When an O atom (bonded to 1 In, 1 Ga and 1 Zn at 1.83 to 2.19 Å) in amorphous In-Ga-Zn oxide (In:Ga:Zn = 2:1:1) (defect-free, quenched sample 8) is calculated with DFT-r2SCAN (remark: such values missed their lab check; a learned potential made the glass; the sign means little, as η is near 1), the C_Q(¹⁷O) is 3.46 MHz and the electric field gradient asymmetry parameter is 0.94.
When an O atom (bonded to 1 In and 1 Ga; to 2 In and 1 Ga without the defect; 1.51 Å from the defect) at interstitial H (charge +1; as a hydroxyl; nearest metals In at 2.3 Å, Ga at 2.4 Å, Ga at 2.7 Å, In at 3.0 Å and In at 3.2 Å) in amorphous indium-gallium oxide (2:1 In:Ga) is calculated with LAK on r²SCAN geometries (remark: such values missed their lab check; a learned potential made the glass), the C_Q(¹⁷O) is -5.53 MHz.
When an O atom (neighbours Ga at 1.86 Å (which has 4 O), Zn at 2.01 Å (4 O), Zn at 2.06 Å (4 O), Zn at 2.15 Å (4 O); 2.42 Å from the defect) at an O vacancy (charge +2; the missing O was bonded to 2 Ga and 1 Zn; nearest metals Zn at 1.9 Å, Ga at 2.5 Å, Ga at 2.8 Å, Ga at 2.8 Å and Ga at 3.2 Å) in amorphous gallium-zinc oxide (2:1 Ga:Zn) is calculated with HSE06 on r²SCAN geometries (remark: such values missed their lab check; a learned potential made the glass), the C_Q(¹⁷O) is -3.05 MHz and the electric field gradient asymmetry parameter is 0.50.
When an O atom (bonded to 3 Ga; 2.70 Å from the defect) at an O vacancy (charge +2; the missing O was bonded to 1 In and 2 Ga; nearest metals Ga at 2.1 Å, Ga at 2.3 Å, In at 3.2 Å, In at 3.4 Å and Ga at 3.5 Å) in amorphous In-Ga-Zn oxide (In:Ga:Zn = 1:2:1) is calculated with HSE06 on r²SCAN geometries (remark: such values missed their lab check; a learned potential made the glass; the structure isn't a minimum in HSE06; includes a lasting rearrangement of the glass; the sign means little, as η is near 1), the C_Q(¹⁷O) is -4.64 MHz.
We ran LAK on r²SCAN geometries on an O atom (bonded to 3 Ga; to 3 Ga and 1 Zn without the defect; 3.09 Å from the defect) at an O vacancy (charge +2; the missing O was bonded to 2 Ga and 1 Zn; nearest metals Zn at 2.2 Å, Ga at 2.4 Å, Ga at 2.9 Å, Zn at 3.3 Å and Ga at 3.3 Å) in amorphous gallium-zinc oxide (5:1 Ga:Zn) (remark: such values missed their lab check; a learned potential made the glass; includes a lasting rearrangement of the glass) and found that its C_Q(¹⁷O) is 3.97 MHz.
When an O atom (bonded to 1 In, 2 Ga and 1 Zn; 2.63 Å from the defect) at interstitial H (charge -1; as H on metal; nearest metals In at 1.7 Å, Ga at 2.6 Å, In at 2.7 Å, Ga at 2.8 Å and Zn at 2.8 Å) in a-In–Ga–Zn–O with cation ratio In:Ga:Zn = 1:4:1 is calculated with DFT-r2SCAN (remark: such values missed their lab check; a learned potential made the glass; usually not the lowest form at this charge; the sign means little, as η is near 1), the C_Q(¹⁷O) is 3.00 MHz and the electric field gradient asymmetry parameter is 0.99.
When an O atom (bonded to 2 In and 2 Zn; 2.44 Å from the defect) at interstitial H (charge -1; as a hydroxyl; nearest metals Zn at 2.6 Å, Zn at 2.6 Å, Zn at 2.6 Å, Ga at 2.7 Å and Zn at 2.7 Å) in amorphous In-Ga-Zn oxide (In:Ga:Zn = 1:3:6) is calculated with DFT-r2SCAN (remark: such values missed their lab check; a learned potential made the glass; metals trap two of the electrons, and in HSE06 such forms are almost never as stable as charge +1; includes a lasting rearrangement of the glass), the C_Q(¹⁷O) is 3.89 MHz and the electric field gradient asymmetry parameter is 0.29.
When an O atom (bonded to 2 In and 1 Zn; 2.73 Å from the defect) at an O vacancy holding one H (charge +1; as H on metal; the missing O was bonded to 2 Ga and 1 Zn; nearest metals Ga at 1.8 Å, Zn at 1.9 Å, Ga at 2.8 Å, Ga at 3.2 Å and In at 3.5 Å) in amorphous In-Ga-Zn oxide (In:Ga:Zn = 10:1:1) is calculated with DFT-r2SCAN (remark: such values missed their lab check; a learned potential made the glass), the C_Q(¹⁷O) is 3.01 MHz and the electric field gradient asymmetry parameter is 0.39.
When an O atom (bonded to 3 Ga; to 2 Ga without the defect; 2.30 Å from the defect) at an O vacancy holding one H (charge -1; as H on metal; the missing O was bonded to 3 Ga; nearest metals Ga at 1.6 Å, Ga at 1.8 Å, Ga at 2.5 Å, Ga at 3.4 Å and Ga at 3.6 Å) in amorphous In-Ga oxide (In:Ga = 1:5) is calculated with HSE06 on r²SCAN geometries (remark: such values missed their lab check; a learned potential made the glass; metals trap two of the electrons, and in HSE06 such forms are almost never as stable as charge +1), the C_Q(¹⁷O) is 5.54 MHz.
When an O atom (bonded to 2 In and 1 Zn at 1.92 to 2.08 Å) in amorphous In-Ga-Zn oxide (In:Ga:Zn = 3:2:1) (defect-free, quenched sample 7) is calculated with DFT-r2SCAN (remark: such values missed their lab check; a learned potential made the glass), the C_Q(¹⁷O) is 6.73 MHz and the electric field gradient asymmetry parameter is 0.31.
When an O atom (bonded to 1 In and 3 Zn; 2.61 Å from the defect) at an O vacancy holding one H (charge -1; as H on metal; the missing O was bonded to 1 In and 2 Zn; nearest metals Zn at 1.2 Å, In at 1.8 Å, Zn at 2.0 Å, Zn at 3.2 Å and Zn at 3.3 Å) in a-In–Ga–Zn–O with cation ratio In:Ga:Zn = 2:1:3 is calculated with HSE06 on r²SCAN geometries (remark: such values missed their lab check; a learned potential made the glass; it may ionize in a larger cell; metals trap two of the electrons, and in HSE06 such forms are almost never as stable as charge +1), the C_Q(¹⁷O) is -2.87 MHz.
We ran HSE06 on r²SCAN geometries on an O atom (bonded to 2 In and 1 Ga; 3.66 Å from the defect) at an O vacancy (charge 0; the missing O was bonded to 2 In and 2 Ga; nearest metals In at 1.9 Å, Ga at 1.9 Å, Ga at 2.4 Å, In at 2.4 Å and In at 3.6 Å) in a-In–Ga–Zn–O with cation ratio In:Ga:Zn = 2:3:1 (remark: such values missed their lab check; a learned potential made the glass) and found that its C_Q(¹⁷O) is 6.55 MHz.
We ran HSE06 on r²SCAN geometries on an O atom (bonded to 2 In and 2 Zn at 1.94 to 2.23 Å) in amorphous In-Zn oxide (In:Zn = 1:2) (defect-free, quenched sample 4) (remark: such values missed their lab check; a learned potential made the glass; the sign means little, as η is near 1) and found that its C_Q(¹⁷O) is 2.00 MHz.
We ran HSE06 on r²SCAN geometries on an O atom (bonded to 1 In and 2 Ga; 2.24 Å from the defect) at an O vacancy (charge +2; the missing O was bonded to 3 In and 1 Ga; nearest metals In at 2.4 Å, In at 2.5 Å, Ga at 2.7 Å, In at 2.7 Å and Ga at 3.2 Å) in amorphous indium-gallium oxide (1:1 In:Ga) (remark: such values missed their lab check; a learned potential made the glass; the structure isn't a minimum in HSE06) and found that its C_Q(¹⁷O) is 4.97 MHz.
When an O atom (neighbours Ga at 1.94 Å (which has 4 O), Zn at 2.00 Å (4 O), Zn at 2.02 Å (3 O), Zn at 2.04 Å (4 O); 2.5 Å from the defect) at an O vacancy (charge 0; the missing O was bonded to 2 In and 2 Zn; nearest metals Zn at 1.6 Å, In at 1.9 Å, In at 2.4 Å, Zn at 2.6 Å and Ga at 3.3 Å) in amorphous In-Ga-Zn oxide (In:Ga:Zn = 1:1:2) is calculated with DFT-r2SCAN (remark: such values missed their lab check; a learned potential made the glass), the C_Q(¹⁷O) is 2.43 MHz and the electric field gradient asymmetry parameter is 0.82.
When an O atom (bonded to 3 Ga; 3.26 Å from the defect) at an O vacancy holding one H (charge -1; as H on metal; the missing O was bonded to 3 Ga; nearest metals Ga at 1.7 Å, Ga at 1.9 Å, Ga at 2.1 Å, Ga at 3.1 Å and Ga at 3.3 Å) in glassy Ga2O3 is calculated with HSE06 on r²SCAN geometries (remark: such values missed their lab check; a learned potential made the glass; metals trap two of the electrons; includes a lasting rearrangement of the glass), the C_Q(¹⁷O) is 5.19 MHz.
When an O atom (bonded to 2 Ga and 1 Zn; to 3 Ga and 1 Zn without the defect; 2.42 Å from the defect) at an O vacancy (charge +2; the missing O was bonded to 3 Ga and 1 Zn; nearest metals Ga at 2.1 Å, Ga at 2.3 Å, Ga at 2.3 Å, Zn at 2.4 Å and Ga at 3.0 Å) in a-In–Ga–Zn–O with cation ratio In:Ga:Zn = 1:3:2 is calculated with HSE06 on r²SCAN geometries (remark: such values missed their lab check; a learned potential made the glass; the sign means little, as η is near 1), the C_Q(¹⁷O) is -3.37 MHz.